Computed values

non-crystalline MgSiO3, reaction Si-O + HCl → Si-Cl + H-O of one molecule with one Si-O bond, one site chosen for a low-lying TS, bond length 1.55 Å, attacked Si neighbors: 4 O, leaving O neighbors: 1 Si + 1 Mg, Si–O–Mg angle: 151° / r2SCAN+rVV10 (remark: this method missed its lab check on reaction energies; a learned potential made the glass; other bonds change too; the search is unsure in glasses with a metal; the molecule falls apart with no barrier; the attacked bond doesn't fully break) / reaction energy relative to the gas-phase molecule and the pristine glass (negative = exothermic) 0.29 eV
HfSiO4 (I4_1/amd), (Va_Hf + Va_O) complex, charge state 0 / DFT-r2SCAN (remark: such values missed their lab check) / initial-state O 1s BE shift vs. pristine bulk (one atom, 3.0 Å from defect center) 2.45 eV / O 1s binding energy shift from the defect-free crystal in the initial-state approximation, for one atom 3.2 Å from the defect centre (lower value of 2 site types at this distance) -1.36 eV / initial-state ΔEB(O 1s) w.r.t. perfect crystal (one atom at r = 3.2 Å from defect center, higher-valued of 2 site types at this r) 0.06 eV / initial-state O 1s BE shift vs. pristine bulk (one atom, 3.3 Å from defect center) 0.06 eV / initial-state Si 2p BE shift vs. pristine bulk (one atom, 3.3 Å from defect center) 0.24 eV / O 1s binding-energy shift from the defect-free crystal in the initial-state approximation (average of 2 atoms 3.4 Å from the defect center) -0.05 eV
a single Zn adatom at a B step (with a triangular microfacet) of Zn(0001) / transition-state theory on PBEsol with r2SCAN+rVV10's prefactor (remark: the same calculation in r2SCAN+rVV10 missed its lab check on barriers) / hopping rate per path along the step edge, at its foot, at 25 °C 4.9e+07 s⁻¹ / hopping rate per path along the step edge, at its foot, at 100 °C 4.3e+08 s⁻¹ / hopping rate per path along the step edge, at its foot, at 250 °C 5.2e+09 s⁻¹ / hopping rate per path along the step edge, at its foot, at 400 °C 2.1e+10 s⁻¹
bare Al(111), surface Al atom (bonded to 9 Al, and to W of the adsorbate; level with the adsorbate-free surface's top heavy atom; one of 2 alike) beside the adsorbed product of the step WCl5 → WCl4* + Cl*, coverage 0.91 per nm² / RPBE ΔSCF on r2SCAN+rVV10 geometries (remark: its lab check passed, but had no case like this; the product may have lower forms) / binding energy of the Al 2p3/2 photoemission line (zero at the Fermi level, calibrated using one measured line) 72.51 eV / XPS chemical shift of Al 2p3/2 from the substrate component -0.14 eV
NiSi (Pnma), C migration by the interstitial mechanism / PBEsol on rescaled r2SCAN geometries (remark: not checked against measurements; one hop wasn't confirmed by a DFT saddle, so a barrier may be higher; reaching this path from the most stable site may cost more) / migration energy Em along [100] excluding zero-point energy 0.93 eV / Em along [100] (incl. r2SCAN ZPE) 0.90 eV
Rh(acac)(cod) adsorbed on Rh(111) precovered with 15.9 Zn per nm², 1.57 nm² cell, acac: acetylacetonate, cod: 1,5-cyclooctadiene / r2SCAN+rVV10//rev-vdW-DF2 (remark: the same calculation in rev-vdW-DF2 missed its lab check on clean surfaces; the slab's lower magnetic state isn't used; it binds differently on the clean surface) / adsorption energy relative to that on the clean surface (positive = destabilized) 2.33 eV
hydroxylated HfO2(-111) of the monoclinic phase, with 2.3 terminal and 2.3 bridging OH groups per nm², reaction O-H* + GaCl3 → O-GaCl2* + HCl (first ligand exchange), calculated in a cell of 1.31 square nanometers / transition-state theory on r2SCAN+rVV10 (remark: this method missed its lab check on barriers; a higher saddle may lie on the way; the products lie above the transition state) / log10(kf/s⁻¹) at 100 °C starting from the adsorbed pre-reaction complex -4.9 / log10(kf/s⁻¹) at 200 °C starting from the adsorbed pre-reaction complex -1.2 / log10(kf/s⁻¹) at 300 °C starting from the adsorbed pre-reaction complex 1.1 / log10(kf/s⁻¹) at 400 °C starting from the adsorbed pre-reaction complex 2.8
the gas-phase protolysis IrF6 + (CH3)2NNH2 → Ir(CH3N(CH3)NH)F5 + HF / transition-state theory with Eckart tunneling on ωB97M-V//ωB97X-D3(BJ) (remark: this method missed its lab check on rates; in ωB97M-V at 300 °C it's limited by collisions, so only an upper bound; needs a change of spin, so may be far slower; overstated, as the saddle lies below the reactants; strong spin-orbit coupling is left out) / common logarithm of the quartet-path rate coefficient (cm³ molec⁻¹ s⁻¹) in the high-pressure limit (HPL) at 100 °C -9.5 / common logarithm of the quartet-path rate coefficient (cm³ molec⁻¹ s⁻¹) in the high-pressure limit (HPL) at 200 °C -9.5 / common logarithm of the quartet-path rate coefficient (cm³ molec⁻¹ s⁻¹) in the high-pressure limit (HPL) at 300 °C -9.4 / common logarithm of the quartet-path rate coefficient (cm³ molec⁻¹ s⁻¹) in the high-pressure limit (HPL) at 400 °C -9.4
a bilayer of GaSe-type Ga2SeTe (Se-Ga-Ga-Te from the bottom) midway between AbbA BaaB and AbbA CbbC stacking, sites lettered from the bottom, anions in capitals / rev-vdW-DF2 (remark: not checked against measurements) / electrostatic potential step Δφ across the slab (vacuum above minus below) 673.4 mV
a-In-Ga-Zn-O (In:Ga:Zn = 5:1:6) containing an H_i defect, EF at the CBM, referenced to ½H2 / DFT-HSE06 (remark: a learned potential made the glass; the activation energy is too high, to judge by measurements) / std. dev. over samples of the combined lowest formation energy and long-range migration barrier, charge +1 0.09 eV
rutile SnO2, Cr_Sn, charge 0, spin 1, about D2h symmetry, nucleus: O with 1 Cr at 1.96 Å and 2 Sn at 2.08 Å, 1.96 Å from the atom with the most spin, mean of 4 alike / r2SCAN on HSE06 geometries (remark: in a test radical the isotropic part was over 25% off the all-electron value) / isotropic hyperfine interaction with the oxygen-17 nucleus 0.63 MHz / ¹⁷O anisotropic hfi parameter (A∥ − a)/2 1.25 MHz
reaction Al(dmap)Cl2* → Al(dmap)Cl* + Cl* on Al/Cu-terminated θ-CuAl2(101), dmap: 1-dimethylamino-2-propoxide / rev-vdW-DF2 / r(Al···Cl) of the scissile bond in the transition structure 4.69 Å / ν_imag of the transition state (magnitude, slab frozen) 36 cm^-1 / net charge on the adsorbate at the saddle point (Bader partitioning) -0.49 e / ZPE correction to Ea,fwd -0.02 eV